When a Zn substitutional on Co in RhCo8S8 in #139 (sublattice concentration 1/16) is calculated with LDA, the mean density of states in a window of roughly ±0.4 eV centred on E_F is 0.472 states/eV per atom.
When CaPt7Sb2P2 in #139 is calculated with mBEEF (remark: doubtful: the average over energy may be far from the value at the Fermi level itself, and can even change the other way), the mean density of states in a window of roughly ±0.4 eV centred on E_F is 0.349 states/eV per atom.
We ran r²SCAN+SOC on Cu3AuLi16 in #87 and found that its mean density of states in a window of roughly ±0.4 eV centred on E_F is 0.350 states/eV per atom and its AuLi4–CuLi4 mixing energy (I4/m endmembers as reference) is 0.295 meV atom⁻¹.
When a neutral Al-site vacancy (site 4 of 4) in TiAl7 in #12 (32-atom supercell) is calculated with HSEsol, the mean density of states in a window of roughly ±0.4 eV centred on E_F is 0.413 states/eV per atom.
When Ag2Cu3AuI8 in #5 is calculated with PBEsol, the mean density of states in a window of roughly ±0.4 eV centred on E_F is 0.675 states/eV per atom and the AgCu2I4–AgAu2I4 mixing energy (I-4 endmembers as reference) is 1.587 meV atom⁻¹.
We ran EV93 on a neutral As interstitial in La4AsTe7 in #115 (24-atom supercell) (remark: doubtful: the cell's symmetry or starting geometry may have kept it from a lower structure) and found that its mean density of states in a window of roughly ±0.4 eV centred on E_F is 0.340 states/eV per atom.
We ran r²SCAN on a neutral Nb vacancy (6-fold site) in LiBa5Nb4O15 in R-3m (25-atom cell) and found that its mean density of states in a window of roughly ±0.4 eV centred on E_F is 0.948 states/eV per atom.
We ran SCAN+rVV10 on a neutral Ca interstitial in Ca2SnBiO6 in R3 (30-atom cell) (remark: doubtful: the average over energy may be far from the value at the Fermi level itself, and can even change the other way) and found that its mean density of states in a window of roughly ±0.4 eV centred on E_F is 0.092 states/eV per atom.
We ran rev-vdW-DF2 on Hf4Se7Te in #156 and found that its mean density of states in a window of roughly ±0.4 eV centred on E_F is 0.179 states/eV per atom.
When BaO10 in #123 is calculated with rev-vdW-DF2, the mean density of states in a window of roughly ±0.4 eV centred on E_F is 0.930 states/eV per atom.
We ran PBEsol on a neutral Al-site vacancy in Ni6AlTe2 in #8 (36-atom supercell) and found that its mean density of states in a window of roughly ±0.4 eV centred on E_F is 0.966 states/eV per atom.
When Hf2NiAsP in P63/mmc is calculated with optB88-vdW, the mean density of states in a window of roughly ±0.4 eV centred on E_F is 0.271 states/eV per atom.
We ran AM05 on NiAs-type titanium monoselenide and found that its mean density of states in a window of roughly ±0.4 eV centred on E_F is 0.703 states/eV per atom.
We ran r²SCAN on a P substitutional on Se in Cr2AuSe4 in #227 (doped with 12.5% phosphorus) and found that its mean density of states in a window of roughly ±0.4 eV centred on E_F is 0.399 states/eV per atom, its degree of spin polarisation around E_F is 25.69 %, its total magnetization of the cell is 10.65 μB and its highest spin magnetic moment among all atomic sites is 2.986 μB.
When neutral Ti on the Pd site in TiPdZnAl in #216 (32-atom supercell) is calculated with r²SCAN+SOC, the mean density of states in a window of roughly ±0.4 eV centred on E_F is 0.462 states/eV per atom.
We ran HISS on a Cu substitutional on Co in CoPtO4 in #109 (sublattice concentration 1/4) (remark: doubtful: the cell isn't fully relaxed) and found that its mean density of states in a window of roughly ±0.4 eV centred on E_F is 0.010 states/eV per atom, its total magnetization of the cell is 6 μB and its highest spin magnetic moment among all atomic sites is 1.187 μB.
We ran PBEsol on a neutral Ba interstitial in BaPdP in P-6m2 (24-atom cell) (remark: doubtful) and found that its mean density of states in a window of roughly ±0.4 eV centred on E_F is 0.311 states/eV per atom.
We ran r²SCAN+SOC on a Cd substitutional on Nb in CuAu-type NbIr (sublattice concentration 1/16) and found that its mean density of states in a window of roughly ±0.4 eV centred on E_F is 0.805 states/eV per atom.
We ran SOGGA on a Bi substitutional on Co in TiCoGe in #157 (sublattice concentration 1/9) and found that its mean density of states in a window of roughly ±0.4 eV centred on E_F is 0.776 states/eV per atom, its degree of spin polarisation around E_F is -0.64 %, its total magnetization of the cell is 1.927 μB and its highest spin magnetic moment among all atomic sites is 0.432 μB.
When a Mo substitutional on Au in β-Ti3Au (doped with 12.5% molybdenum) is calculated with PBEsol, the mean density of states in a window of roughly ±0.4 eV centred on E_F is 1.194 states/eV per atom.
We ran optPBE-vdW on a Pb substitutional on Bi in Sr4BiP2 in #122 (sublattice concentration 1/4) and found that its mean density of states in a window of roughly ±0.4 eV centred on E_F is 0.659 states/eV per atom.
When Fe5Co2Pd2Ni in #123 is calculated with BEEF-vdW, the mean density of states in a window of roughly ±0.4 eV centred on E_F is 0.862 states/eV per atom, the degree of spin polarisation around E_F is -65.66 % and the highest spin magnetic moment among all atomic sites is 2.921 μB.
When neutral Rh on the Ti site in Ti2NbRh3 in #123 (24-atom supercell) is calculated with HSE06, the mean density of states in a window of roughly ±0.4 eV centred on E_F is 0.461 states/eV per atom.
When Fe4PtPd in F-43m is calculated with r²SCAN, the mean density of states in a window of roughly ±0.4 eV centred on E_F is 0.484 states/eV per atom, the degree of spin polarisation around E_F is -50.00 %, the polycrystalline shear modulus in the Voigt-Reuss-Hill approximation is 88.45 GPa, the E_VRH is 229.2 GPa, the stiffness matrix element C11 is 266.0 GPa and the stiffness matrix element C12 is 147.3 GPa.
When a Pd substitutional on Ir (next to 6 Ir and 6 Ta) in Ta4Ir5 in #139 (sublattice concentration 1/15) is calculated with optPBE-vdW, the mean density of states in a window of roughly ±0.4 eV centred on E_F is 0.703 states/eV per atom.
When Ga substituting for In in MgAgCuIn in F-43m (1 in 8) is calculated with TM, the mean density of states in a window of roughly ±0.4 eV centred on E_F is 0.229 states/eV per atom.
We ran HSE12 on P substituting for S (site 2 of 2) in a sheet of NiCuS4 (1 in 24) and found that its mean density of states in a window of roughly ±0.4 eV centred on E_F is 0.225 states/eV per atom.
We ran WC on a Pt substitutional on Ir in MgIrP in #14 (doped with 25% platinum) and found that its mean density of states in a window of roughly ±0.4 eV centred on E_F is 0.255 states/eV per atom.
When an Au substitutional on Mg (site 2 of 3) in Mg6LaCu2 in #123 (sublattice concentration 1/24) is calculated with BLYP, the mean density of states in a window of roughly ±0.4 eV centred on E_F is 0.545 states/eV per atom.
We ran PBEsol on a neutral Y-on-Al antisite in Y3Ag2Al in P-3m1 (36-atom cell) and found that its mean density of states in a window of roughly ±0.4 eV centred on E_F is 0.957 states/eV per atom.
When Ca2RuZn3 in R-3m is calculated with PBEsol+U, the mean density of states in a window of roughly ±0.4 eV centred on E_F is 0.511 states/eV per atom.
When Bi substituting for Se (next to 1 Sn and 2 Ta) in a sheet of TaSnSSe3 (8.33% Bi) is calculated with r²SCAN, the mean density of states in a window of roughly ±0.4 eV centred on E_F is 0.190 states/eV per atom.